Computed values

amorphous SiO2 with 4.1 OH per nm², reaction O-H* + O-Ta(NtBu)(NMe2)2* → (O)2Ta(NtBu)(NMe2)* + HNMe2 (later ligand exchange; following O-H* + Ta(NtBu)(NMe2)3 → O-Ta(NtBu)(NMe2)2* + HNMe2; the grafted Ta is bonded to one O of the surface), 1.45 nm² cell / r2SCAN+rVV10 (remark: not checked against measurements; may be largely strain; one patch of a glass that a learned potential made) / ΔE$_{rxn}$ (to separated products): 0.41 eV / surface reaction energy before desorption of the gaseous product: -0.39 eV / ΔE$_{des}$ (gaseous product): 0.80 eV